Q: What does optB88-vdW//rev-vdW-DF2 give for *RuF5 → *RuF4 + *F over Ru(0001) (remark: the same calculation in rev-vdW-DF2 missed its lab check)?
A: The forward activation barrier from the adsorbed reactant is 0.28 eV and the TS energy vs. gas-phase reactant is -4.23 eV.

Task: estimate the RPBE//rev-vdW-DF2 result for breakdown of SiF3CH3 already adsorbed on molybdenum (110) into CH3* and SiF3* (remark: the saddle is mainly another motion than the bond's breaking; the reactant is unbound in this method, so this means little).
Answer: forward activation barrier from the adsorbed reactant 0.87 eV